We ran HSE06 on Ga2Al4AsP2Sb3 (No. 6) (remark: doubtful: it includes the strain energy of another functional's geometry) and found that its energy of mixing from Ga2Al4As3Sb3 and Ga2Al4P3Sb3 in the Pm structure is 2.156 meV/atom.